- In3GaP2Sb2 (R3m), (11-20) surface, 4.3 Å film: PET-MAD-S 1.6 (machine-learned potential) specific surface energy 0.46 J m-2